Simulation summary

LDA predicts that KNaSbH in P3m1 (remark: doubtful: it includes the strain energy of another functional's geometry) has an E_f of -0.31 eV per atom.